Simulation summary

Task: estimate the DFT-r2SCAN result for an O atom (bonded to 1 In and 2 Ga; 2.77 Å from the defect) at an O vacancy (charge +2; the missing O was bonded to 3 Ga; nearest metals Ga at 1.6 Å, Ga at 2.0 Å, Ga at 2.1 Å, In at 2.9 Å and Ga at 3.6 Å) in In-Ga-O in the amorphous phase (In:Ga at. ratio 1:5) (remark: such values missed their lab check; a learned potential made the glass).
Answer: nuclear quadrupole coupling constant C_Q of ¹⁷O 5.78 MHz and electric field gradient asymmetry parameter 0.48

Task: estimate the LAK on r2SCAN geometries result for an O atom (bonded to 1 In and 2 Ga; to 1 In and 3 Ga without the defect; 3.92 Å from the defect) at an O vacancy with one H 2.6 Å away (charge -1; as H on metal; the missing O was bonded to 2 In and 1 Ga; the metals nearest to the vacant site are In at 1.4 Å, In at 1.9 Å, Ga at 2.2 Å, In at 3.4 Å and In at 3.4 Å) in In-Ga-O in the amorphous phase (In:Ga at. ratio 2:1) (remark: such values missed their lab check; a learned potential made the glass; metals trap two of the electrons, and in HSE06 such forms are almost never as stable as charge +1; the sign means little, as η is near 1).
Answer: nuclear quadrupole coupling constant C_Q of ¹⁷O 3.04 MHz

Q: What does HSE06 on r2SCAN geometries give for an O atom (bonded to 2 In and 1 Ga; 2.79 Å from the defect) at an O vacancy holding two H (charge 0; as two H on metals; the missing O was bonded to 1 In and 2 Ga; nearest metals Ga at 2.0 Å, Ga at 2.2 Å, In at 2.3 Å, Ga at 2.8 Å and Ga at 3.5 Å) in amorphous In-Ga oxide (In:Ga = 1:2) (remark: such values missed their lab check; a learned potential made the glass)?
A: The nuclear quadrupole coupling constant C_Q of ¹⁷O is 4.90 MHz.

Q: What does HSE06 on r2SCAN geometries give for an O atom (bonded to 2 In, 1 Ga and 1 Zn; 3.46 Å from the defect) at an O vacancy (charge +2; the missing O was bonded to 1 In, 1 Ga and 2 Zn; nearest metals Zn at 1.9 Å, Ga at 2.0 Å, Zn at 2.4 Å, In at 2.5 Å and Ga at 3.2 Å) in amorphous InGaZnO4 (a-InGaZnO4) (remark: such values missed their lab check; a learned potential made the glass)?
A: The nuclear quadrupole coupling constant C_Q of ¹⁷O is -1.47 MHz.